Simulation summary

Compound & Space group & Theory & Result \\
\hline
GdLu$_2$H$_3$O$_3$ & I$\bar{4}$m2, No. 119 & r2SCAN meta-GGA & density 8.70 g/cm³; energy above competing phases 8 meV/atom; cohesive energy 5.58 eV/atom \\
Ba$_2$Pt$_2$ZnIn & P$\bar{4}$m2, No. 115 & r2SCAN meta-GGA & density 8.77 g/cm³; cohesive energy 3.92 eV/atom; states at Fermi level 0.389 per eV per atom \\
Mg4GeBiI & P-3m1 & r2SCAN+rVV10 & density 4.48 g/cm³; energy above competing phases 27 meV/atom; cohesive energy 2.68 eV/atom \\
LuUO$_4$ & R$\bar{3}$m, No. 166 & r2SCAN meta-GGA & density 10.59 g/cm³; cohesive energy 7.26 eV/atom \\
GaB26As27 & F-43m & r2SCAN meta-GGA & density 5.22 g/cm³; energy above competing phases 50 meV/atom; cohesive energy 4.55 eV/atom \\
B19 WIr & - & r2SCAN meta-GGA & density 20.99 g/cm³; cohesive energy 7.85 eV/atom; states at Fermi level 0.59 per eV per atom \\
V$_2$B$_5$ & R$\bar{3}$m, No. 166 & r2SCAN meta-GGA & density 4.74 g/cm³; energy above competing phases 98 meV/atom; cohesive energy 6.30 eV/atom; states at Fermi level 0.35 per eV per atom \\
Mo$_{26}$Sb & Im$\bar{3}$m, No. 229 & r2SCAN meta-GGA & density 10.19 g/cm³ \\